DFT results

Crystal; Symmetry; Case; Theory; Remark; Result
(001) CoSi surface; P21/c; no spin; r2SCAN; -; surface energy 1.97 J/m2
Ga6Fe6Dy; Immm; -; r2SCAN; -; "density 8.26 g/cm³; energy above competing phases -11 meV/atom; states at Fermi level 0.40 per eV per atom"
SrRa3Si2O8; P-3m1; -; HSE06; -; computed band gap 5.59 eV
GeMo2N4; Aea2; -; r2SCAN; -; computed band gap 0.07 eV
InNiLa3S7; P63; -; r2SCAN; the magnetic order is undecided; net magnetic moment 0.17 μB/atom
(102) Th2Se3 surface; Pnma; -; r2SCAN; -; surface energy 0.79 J/m2
RhIn2; Fm-3m; -; r2SCAN; -; "shear modulus 32 GPa; Young's modulus 86 GPa"
AgCu2SbS4; I-42m; (110) surface; r2SCAN+rVV10; -; surface energy 0.50 J/m2
TaGa2O5; P-1; -; r2SCAN; -; volume 11.7 Å³/atom
TaIrO5; P21/c; -; r2SCAN+rVV10; -; "largest atomic moment 0.71 μB; lead of parallel spins over the best other order -91 meV per magnetic atom"
InW2N5; Pbam; -; r2SCAN; -; formation energy -0.28 eV/atom
MoMnN; Pmn21; -; PBEsol; -; formation energy -0.34 eV/atom